BAs (F-43m) with 3.12% of the B atoms replaced by Zn (1.1×10²¹ cm⁻³), neutral dopants in a periodic supercell, undoped r2SCAN lattice parameters, without SOC
functional: LAK on r2SCAN geometries
remark: not checked against measurements
doped-to-undoped band velocity ratio at the Fermi surface, corrected for supercell band folding: 0.94
unfolded spectral weight at the Fermi wave vector k_F: 71 %
projection of the band onto Zn atoms at the Fermi surface: 8.1 %
contribution of the replaced host atom to the band at the Fermi surface before doping: 1.4 %

surface reaction Si3H8* → SiH3SiHSiH3* + H* over IrSi(011), Si-terminated, axes b < a < c, with a preadsorbed F density of 5.1 per nm², surface cell area 1.57 nm²
functional: r2SCAN+rVV10//rev-vdW-DF2
remark: the same calculation in rev-vdW-DF2 missed its lab check on clean surfaces' barriers; an adsorbed state may be short-lived; it may split as it lands; the saddle is mainly another motion than the bond's breaking
energy barrier for the surface reaction from the adsorbed initial state: 0.01 eV

the reaction H2O* → OH* + H* on Ru(10-15) precovered with 2.2 tmm per nm², 1.35 nm² cell, tmm: trimethylenemethane
functional: RPBE//rev-vdW-DF2
remark: the layer has a lower arrangement that the search missed; counts from the reactant's rearranged layer; the search may have missed a lower arrangement of the layer
transition-state destabilisation relative to the clean surface, both energies referenced to the gas (positive = less stable): 0.37 eV

α-cristobalite SiO2(101) slab bearing 4.9 single silanols (≡Si-OH) per square nanometer of surface, band of the antisymmetric C-H stretch of CH3 bonded to Si (6 modes per cell) at the reacting site before the step O-SiMe3* + GaMe3 → O-GaMe2* + SiMe4 (earlier: SiMe3(NMe2) binds at O-H and loses NMe2 as HNMe2), cell area 1.6 nm²
functional: DFT (PBEsol)
remark: such values missed their lab check in r2SCAN+rVV10
intensity-weighted mean harmonic frequency: 3036 cm-1

the transition state of the gas-phase oxidative addition W(CO)5 + HF → WHF(CO)5, singlet path
functional: ωB97X-D3(BJ)
modulus of the imaginary frequency ω‡: 1217 cm-1
r(C–H) for the extra bond linking the two reactants: 1.72 Å
Mayer bond order for the additional inter-reactant C-H bond: 0.18
net Hirshfeld charge on the first reactant moiety: 0.18 e

reconstructed a-Al2O3 surface with F, one impact of a neutral 25 eV Ar atom, 0° incidence, targeted 0.1 Å from the highest atom, which is F, passing 0.07 Å from F 1.3 Å over the top and 0.98 Å from Al level with the top, 0 K slab
functional: r2SCAN molecular dynamics
remark: one trajectory, not a mean; a learned potential made the glass
largest depth attained by Ar along the inward normal from the uppermost host atom (negative above it): -0.31 Å
minimum projectile–Al distance along the trajectory: 2.70 Å
minimum projectile–F distance along the trajectory: 1.54 Å
minimum projectile–O distance along the trajectory: 2.49 Å
peak recoil kinetic energy of any single Al atom in the slab: 3.80 eV
peak recoil kinetic energy of any single O atom in the slab: 1.51 eV

C interstitial near the SiO2/4H-SiC(1-100) interface, amorphous SiO2 side of interface 2, depth 1.0 Å, bound to 1 C and 3 Si in the +2 charge state, 1 C and 2 Si in the -2 state
functional: TASK
remark: one site in one model; a metastable level in HSE06; its depth differs with its charge; the same calculation in HSE06 missed its lab check
(+2/+1) charge transition level above the VBM of 4H-SiC: 0.20 eV

O_i near the a-HfO2/a-InGa3Zn2O8 interface, located 1.1 Å inside the amorphous InGa3Zn2O8 layer from interface 1, coordinated by 1 Hf + 1 O at charge +2 and by 1 Ga + 1 Hf + 1 In at charge -2
functional: TASK
remark: one site in one model; includes a wider rearrangement of the stack; not converged with the cell's size; the same calculation in HSE06 missed its lab check
effective correlation energy U (negative for negative-U behavior), charge state 0: -0.03 eV
effective correlation energy U (negative for negative-U behavior), charge state -1: -0.27 eV

amorphous oxide of In and Ga in the atomic ratio 3:1, Ga atom (bonded to 5 O at 1.87 to 2.02 Å), defect-free, melt-quenched sample 6
functional: HSE06 on r2SCAN geometries
remark: such values missed their lab check; a learned potential made the glass
⁷¹Ga C_Q: -14.8 MHz

Fe_5 cluster on the clean NiAl(110) surface, most stable flat-lying geometry
functional: r2SCAN+rVV10
shortest intracluster Fe–Fe distance: 2.32 Å
shortest bond length to surface Ni: 2.32 Å
Bader charge transfer from the cluster to the support (positive when the cluster loses electrons): -0.27 e
total Hirshfeld spin moment of the cluster: 15.9 μB
cluster–support adhesion energy, E_adh (gas-phase cluster fixed in the adsorbed geometry as reference, positive for binding): 10.46 eV

ScAl7N8 (space group Cm), Pb on Al's site, an ordered alloy, on the 2a site with 4 N neighbours at a mean 1.91 Å
functional: DD-RSH-CAM
remark: a charge may not be stable; this method missed its lab check
lowest thermodynamically stable charge state: -3 e

amorphous In-Ga-Zn oxide (In:Ga:Zn = 10:1:1), Zn atom (bonded to 4 O; 3.80 Å from the defect) at an O vacancy holding one H (charge +1; as H on metal; the missing O was bonded to 3 In and 1 Ga; nearest metals Ga at 1.8 Å, In at 2.2 Å, In at 2.5 Å, In at 2.8 Å and In at 3.6 Å)
functional: r2SCAN meta-GGA
remark: not checked against measurements; a learned potential made the glass; the structure isn't a minimum in HSE06; without the cell's charged background, about 0.2 eV higher per unit of positive charge; with the core hole its sign may differ
initial-state zinc 1s core-electron binding energy minus its mean value in the film without defects: 0.22 eV
initial-state Zn 1s core-level shift (CLS) from the same atom's binding energy in the pristine structure: -0.12 eV